First-principles data

compound	case	method	remark	result
an extra O atom in amorphous Ni50Zr50	in one cell, at the highest saddle of the easiest endless path, with nearby atoms Ni 1.99, Zr 2.08, Zr 2.21, Zr 2.46, Zr 2.50 Å away, without zero-point energy	r2SCAN	not checked against measurements; for H in metallic glasses such barriers are mostly above the measured ones; a learned potential made the glass	activation energy of permeation (per atom, from triplet O2 gas) -3.61 eV
added boron atom in amorphous TaN	in one cell, at the highest saddle of the easiest endless path, with nearby atoms N 2.03, Ta 2.08, Ta 2.13, Ta 2.26, Ta 2.27, Ta 2.28, Ta 2.53 Å away, without zero-point energy	PBEsol on rescaled r²SCAN geometries	not checked against measurements; for H in metallic glasses such barriers are mostly above the measured ones; a learned potential made the glass	activation energy of permeation (per atom, from α-rhombohedral B) 2.91 eV
added hydrogen atom in amorphous Ti42C17N41	one cell, migration-limiting saddle on the easiest endless route, neighbours N 1.30 Å, Ti 1.83 Å, Ti 2.10 Å, zero-point energy not included	RPBE on rescaled r²SCAN geometries	not checked against measurements; for H in metallic glasses such barriers are mostly above the measured ones; a learned potential made the glass	activation energy of permeation (per atom, from H2 gas) 1.22 eV; activation energy of diffusion 1.45 eV